At the HSE06+D3(BJ) level, ordered Ba0.5Ca0.5I0.25Br1.75 (No. 8) (cell parameters taken from Sr2Ca2IBr7) shows a computed bandgap of 4.67 eV.
At the DFT-LDA level, LiHgI3 (No. 12) shows a computed bandgap of 1.30 eV.
At the DD-RSH-CAM level, half-Heusler TaPtGa ([110] axis strained uniaxially by -2%) shows a computed bandgap of 0.90 eV.
According to DFT (PBEsol), Sn2O3 (P21/c) (-1.5% biaxial strain in the (001) plane) has a computed bandgap of 1.32 eV.
At the PBEsol+DMFT level, AgCuAsO4 (I-4) (+4.5% shear strain between [100] and [001]) shows a computed bandgap of 2.21 eV.
At the HSE06 hybrid DFT level, Ca10CuAg (I4/mmm) (+1.2% biaxial strain in the (110) plane) shows a computed bandgap of 0.00 eV.
According to BEEF-vdW, B19 TiPd ((100) biaxial strain, ε = +1.2%) has a computed bandgap of 0.00 eV.
According to r2SCAN meta-GGA, CoIr3Sb4Se4 (No. 146) (cell parameters taken from CoIr3Sb4Te4) has a computed bandgap of 0.86 eV.